DFT results

When the reaction Si-CH3 + HBr → Si-Br + CH4 of one molecule with one Si-CH3 bond in amorphous SiCN:H with a hydrogen content of 39 at.% (simulation cell Si₃₆N₂₂C₂₈H₅₄) (in the cleavage product of one 1.87 Å bond selected for a low-lying TS, attacked Si originally coordinated to 1 N and 3 C, departing C to 3 H and 1 Si at 111°, 111° and 112° relative to that bond) is calculated with r²SCAN+rVV10 (remark: the glass is a bond-switching model), the Bader charge of the attacked Si is 2.83 e and the Bader charge of the molecule's Br is -0.72 e.